When neutral B in an interstitial position in monoclinic NiGeP3 (Cc) (30 atoms per supercell) is calculated with DFT (r2SCAN), the density of states within about 0.4 eV of the Fermi level is 0.303 states/eV per atom.